Simulation summary

Formula & Case & Theory & Remark & Result \\
\hline
amorphous SiO2 with 4.1 OH per nm² & C atom (in a molecule with no bond to the surface; bonded to 3 H and C; one of 3 alike) of intact adsorbed dicobalt hexacarbonyl tert-butylacetylene, coverage 0.69 per nm² & r2SCAN on r2SCAN+rVV10 geometries & one small patch, and a learned potential made the glass; the surface is metastable, as it has a lower form & ground-state q_Bader(C) 0.05 e; q_Bader(C) with the core hole (hole charge included) -1.10 e; gain in QTAIM electron population of the adsorbate due to the core hole (exaggerates the charge transfer) 0.06; peak-to-peak variation of the initial-state carbon 1s shift among like atoms 0.33 eV \\
bare Ru(0001) & C atom (in C6H14N; bonded to H, N and 2 C; one of 2 alike) of the adsorbed product of the step SiH3(NiPr2) → SiH3* + NiPr2*, coverage 0.99 per nm² & r2SCAN on r2SCAN+rVV10 geometries & the product may have lower forms & ground-state q_Bader(C) 0.42 e; q_Bader(C) with the core hole (hole charge included) -0.68 e; gain in QTAIM electron population of the adsorbate due to the core hole (exaggerates the charge transfer) 0.62 \\